| crystal | system | functional | remark | segregation energy from a substitutional site in bulk NiAl (negative if bound) [eV] |
|---|---|---|---|---|
| Ni-site Zn at the [1-10] symmetric tilt Σ3 (112) grain boundary in CsCl-type NiAl | solute on the Ni site 2.4 Å away from the interface plane, boundary area of 0.80 nm² per solute atom | r²SCAN | not checked against measurements | 0.08 |